| Compound | Space group | System | Method | Remark | Result |
|---|---|---|---|---|---|
| WHfO4(010) surface | Cmmm | 13.9 Å film | LDA | - | electronic density of states near the Fermi level (within about 0.2 eV) 0.722 states/eV per atom |
| wolframite-type scandium tantalate | P2/c | neutral O vacancy defect (next to 2 Sc and 1 Ta), 24-atom cell, from the pure elements | r2SCAN+D3(BJ)-ATM | doubtful: it includes the strain energy of another functional's geometry | defect formation enthalpy ΔHf 7.20 eV |
| Ni2GeSi(010) surface | Pmc21 | 5.6 Å film | PBEsol | - | surface energy 2.20 J/m2 |
| Pb6SeTe5 | P-3m1 | Sb substituting for Pb (site 3 of 3), 1 in 18 | AM05 | doubtful: it includes the strain energy of another functional's geometry | energy of substitution 1.35 eV |
| rock-salt lead selenide(001) surface | Fm-3m | 9.2 Å film | LDA | - | ionisation energy 4.72 eV |
| TiMgSnTe4 | R3m | - | LDA | doubtful: it includes the strain energy of another functional's geometry | E_form -0.45 eV/atom |
| α-Ga2O3 | R-3c | (0001) surface, 6.7 Å film | HSE06@PBE | - | ionisation energy 8.21 eV |
| CsCl-type LiPd | Pm-3m | - | PBEsol | - | electronic density of states near the Fermi level (within about 0.2 eV) 0.343 states/eV per atom; ⟨vF⟩ 7.555 10⁵ m/s |